{"compound": "InGaZnO4 with an amorphous structure", "system": "O atom (neighbours Ga at 1.84 Å (which has 4 O), Zn at 1.95 Å (4 O), In at 2.09 Å (5 O); 2.58 Å from the defect) at an O vacancy holding one H (charge +1; as H on metal; the missing O was bonded to 1 In, 1 Ga and 1 Zn; nearest metals Zn at 2.0 Å, Ga at 2.0 Å, In at 2.5 Å, Ga at 2.7 Å and Ga at 3.1 Å)", "method": "r2SCAN ΔSCF", "remark": "not checked against measurements; a learned potential made the glass; without the cell's charged background, about 0.2 eV higher per unit of positive charge", "oxygen 1s core-level binding energy minus its mean value in the film without defects [eV]": 0.44}
{"compound": "non-crystalline SiO2 carrying 4.1 OH per nm² of surface", "system": "O atom (in ClH2OSi; bonded to H and Si; donating an H bond to O) of the adsorbed product of the step O-SiHCl2* + H2O → O-SiHCl(OH)* + HCl (earlier: SiHCl3 binds at O-H and loses Cl as HCl), adsorption density 0.69 nm⁻²", "method": "PBEsol ΔSCF on r2SCAN+rVV10 geometries", "remark": "not checked against measurements; one small patch, and a learned potential made the glass; the surface is metastable, as it has a lower form; the product may have lower forms", "O 1s XPS peak shift in binding energy, referenced to O with 2 bonded H neighbours in H2O vapour [eV]": -1.69}